Simulation summary

Ni$_5$Ga$_4$Al(110) (P4/mmm), 6.1 Å film; HSE; WF 4.80 eV